Computed values

According to ωB97M-V/SMD//B3LYP-D4 with no outer waters, [MoOF₆]2- in aqueous media (singlet complex with a pentagonal-bipyramidal structure) has a WBI_min(Mo–F) of 0.42, a maximum Mo–F bond order (Wiberg) of 0.55 and a Wiberg bond index between molybdenum and the oxo oxygen of 1.87.
At the ωB97M-V/SMD//B3LYP-D4 with no outer waters level, [MoOF₂(OH)(H₂O)₂]⁰(aq) (spin-1/2, in a distorted octahedral environment) (remark: a structure keeps a stray imaginary mode) shows a WBI_min(Mo–F) of 0.53, a maximum Mo–F bond order (Wiberg) of 0.60, a Wiberg bond index between molybdenum and the oxo oxygen of 1.93, a Wiberg bond order of the Mo–hydroxide bond of 0.74, a lowest Mo–O(H2O) WBI of 0.17 and a largest Mo–water Wiberg bond order of 0.33.
At the ωB97M-V/SMD//B3LYP-D4 with no outer waters level, aqueous [MoO2F2(H2O)2] (distorted octahedral, singlet) shows a WBI_min(Mo–F) of 0.59, a maximum Mo–F bond order (Wiberg) of 0.60, a Wiberg bond index between molybdenum and the oxo oxygen of 1.79, a lowest Mo–O(H2O) WBI of 0.18 and a largest Mo–water Wiberg bond order of 0.20.
According to ωB97M-V/SMD//B3LYP-D4 with no outer waters, MoF₂(OH)₃(H₂O)⁻ (aq) (distorted octahedral, triplet) has a WBI_min(Mo–F) of 0.46, a maximum Mo–F bond order (Wiberg) of 0.47, a minimum Mo–OH Wiberg bond order of 0.71, a maximum Mo–OH Wiberg bond index of 0.82 and a Mo–O(H2O) WBI of 0.21.
According to ωB97M-V/SMD//B3LYP-D4 with no outer waters, MoF₄(OH)(H₂O)⁻ (aq) (octahedrally coordinated, triplet spin state) has a WBI_min(Mo–F) of 0.51, a maximum Mo–F bond order (Wiberg) of 0.57, a Wiberg bond order of the Mo–hydroxide bond of 0.82 and a Mo–O(H2O) WBI of 0.29.
At the ωB97M-V/SMD//B3LYP-D4 with no outer waters level, [MoF₃(OH)(H₂O)₂]⁰(aq) (distorted octahedral, triplet) shows a WBI_min(Mo–F) of 0.56, a maximum Mo–F bond order (Wiberg) of 0.62, a Wiberg bond order of the Mo–hydroxide bond of 0.96, a lowest Mo–O(H2O) WBI of 0.24 and a largest Mo–water Wiberg bond order of 0.30.
According to ωB97M-V/SMD//B3LYP-D4 with no outer waters, MoOF₄(OH)⁻ (aq) (octahedral structure, 2S + 1 = 1) has a WBI_min(Mo–F) of 0.41, a maximum Mo–F bond order (Wiberg) of 0.62, a Wiberg bond index between molybdenum and the oxo oxygen of 1.89 and a Wiberg bond order of the Mo–hydroxide bond of 0.95.